Formula, Space group, Case, Theory, Remark, Result
CoNiPt2, Pmmm, 4:4 superlattice, PET-OMat-S (machine-learned potential), -, V/N 13 A^3/atom
TaFe4Zn, F-43m, -, mBEEF, -, total magnetic moment per atom 1.1 μ_B/atom
YCu2Ni2In, Imm2, 1 + 1 superlattice, MS-B86bl, -, density of states within about 0.4 eV of the Fermi energy 0.611 states/eV per atom
WFePt2, P4/mmm, -, EAM (force field), -, "elastic stiffness c44 69.60 GPa; Hill-averaged Poisson ratio 0.383; speed of sound (longitudinal, polycrystalline) 3.847 km/s; S-wave velocity of the polycrystalline material 1.676 km/s; Debye temperature (elastic) 230.2 K"
Sr4CaCdN2Bi2, P4/mmm, 1:1 superlattice, PET-MAD-S 1.6 (machine-learned potential), -, bulk elastic modulus 50 GPa
FeIr2Co, P4/mmm, -, r2SCAN+rVV10, doubtful, G_H 99.49 GPa; Hill-averaged Young's modulus 250.8 GPa; elastic stiffness c11 232.6 GPa; elastic stiffness c12 97.09 GPa; elastic stiffness c13 172.9 GPa; elastic stiffness c33 313.8 GPa
ZrTiMn2Co2, Imm2, 1:1 superlattice, PET-OMat-S (machine-learned potential), -, formation energy -0.3 eV per atom
LuScMn2Ru2Ge4, C222, -, DFT (PBEsol), -, total magnetic moment per atom 0.5 μ_B/atom